First-principles data

Q: What does transition-state theory on HSE06-D3(BJ)//r2SCAN+rVV10 give for HfCl4 adsorbed on a full inhibitor layer of hexafluoroacetylacetone (enol) (bound by Hhfac + OH* → C5HO2F6* + H2O; 2.5 per nm²), less one molecule per cell, on amorphous HfO2 with 6.7×10¹⁴ OH/cm² (supercell area 1.19 nm², p_gas = 10 Pa) (remark: not checked against measurements; one patch of a glass that a learned potential made; the reference layer relaxed to a lower form; with estimated vibrations)?
A: The base-10 logarithm of the equilibrium fractional coverage of the intact adsorbate at 250 °C, without reactions is 0.0.